Simulation summary

With r²SCAN, we obtain for As₇GaIn₆ (space group R3, #146) a Debye temperature from elastic constants of 259.4 K. With GLLB-SC, we obtain for K₃NaNb₄O₁₂ (space group Im-3m, #229) (remark: doubtful) a directionally averaged hole effective mass (harmonic mean) of 1.763 mₑ. Calculations on Ag2HgGeSeTe3 (space group Aem2) (Cm order with 42% unlike pairs) with HSE06 yield a calculated energy band gap of 0.2 eV. Calculations on CrCs₂I₆Na (space group P-3m1, #164) with PBEsol+DMFT yield a calculated energy band gap of 1.5 eV. Calculations on Y3CoInS7 (space group P63) with r²SCAN yield a magnetization M of 0.2 μ_B/atom. Calculations on MoNb₂S₈Ta (space group Pmm2, #25) (uniaxial [100] strain of +1%) with rev-vdW-DF2 yield an atomic volume of 19 Å^3/atom. With PBEsol, we obtain for CV2 (space group P-3m1) (+2.4% uniaxial strain along [0001]) a near-Fermi-level density of states (DOS, window half-width ≈ 0.2 eV) of 0.504 states/eV per atom, an average band velocity magnitude at E_F of 2.076 10⁵ m/s, an energy difference ΔE with respect to the unstrained lattice of 7.811 meV/atom and a longitudinal stress in uniaxial tension (+) or compression (−) of 9.800 GPa. Calculations on NbSb₃TaZn (space group I2₁2₁2₁, #24) with PET-OMat-S (machine-learned potential) yield a lowest zone-centre optic mode frequency (negative when imaginary) of 78.69 1/cm.